Computed values

With r2SCAN meta-GGA, we obtain for CdCuAgSiTe4 in #82 (temperature: 600, carriers: electrons, doping: 19) a 1/τ_POP (electrons, pure crystal, 600 K) of 32.0 per ps, a thermoelectric power factor (PF) anisotropy ratio, best/worst axis, with electron doping optimised for the best axis (AMSET, T = 600 K) of 1.7, an electron DP constant of 5.3 eV, an AMSET input high-frequency relative permittivity of 10.3, an ε_static as supplied to AMSET of 12.6 and an effective polar phonon energy of 18 meV.